PBEsol predicts that Mn3Si (Fm-3m) (-2.4% uniaxial strain along [001]) (remark: doubtful) has a density of 7.489 g/cm³, a mean distance to the nearest neighbour of 2.404 Å, a shortest distance from Si to its first shell of neighbours of 2.404 Å, a longest distance from Si to its first shell of neighbours of 2.404 Å and a mean transverse strain of 0.883 %. When unstrained Mn3Si (cubic, Fm-3m) is measured, the density is 6.6 g/cm³. r2SCAN predicts that Cs2Au2Se3S (Amm2) has a density of 6.019 g/cm³, a mean distance to the nearest neighbour of 2.751 Å, a lattice constant a of 3.715 Å, a lattice constant b of 11.58 Å, a lattice constant c of 11.92 Å and a mean distance from the Cs site to its 14 nearest neighbours of 3.843 Å. r2SCAN+D3(BJ) gives Bi2Sb2SeSTe4 (P2/m) a density of 6.782 g/cm³, a mean distance to the nearest neighbour of 2.975 Å, a lattice constant a of 7.328 Å, a lattice constant b of 4.227 Å, a lattice constant c of 10.44 Å and a β of the conventional cell of 103.6 °. r2SCAN gives Au3Cu2In (P-6m2) a density of 13.95 g/cm³, a mean distance to the nearest neighbour of 2.717 Å, a lattice constant a of 2.948 Å, a lattice constant c of 13.17 Å and a mean distance from the Au site to its 12 nearest neighbours of 2.899 Å. r2SCAN gives Ti3Mo (P4/nmm) a density of 5.969 g/cm³, a mean distance to the nearest neighbour of 2.724 Å, a lattice constant a of 3.187 Å and a mean distance from the Ti site to its first shell of neighbours of 2.947 Å. r2SCAN predicts that Ti6AlSi (P-6m2) has a density of 4.442 g/cm³, a mean distance to the nearest neighbour of 2.770 Å, a lattice constant a of 5.686 Å, a lattice constant c of 4.570 Å and a mean distance from the Al site to its 12 nearest neighbours of 2.819 Å. HSE06 predicts that Rb2PtH4 (I4/mmm) has a density of 4.116 g/cm³, a mean distance to the nearest neighbour of 2.035 Å, a lattice constant a of 6.053 Å, a lattice constant c of 8.149 Å and a mean distance from the Rb site to its 8 nearest neighbours of 2.995 Å. r2SCAN+D3(BJ) gives ZrSn2S3Se3 (P3m1) a density of 4.997 g/cm³, a mean distance to the nearest neighbour of 2.619 Å, a lattice constant a of 3.737 Å, a lattice constant c of 18.18 Å and a mean distance from the Sn site to its 6 nearest neighbours of 2.640 Å.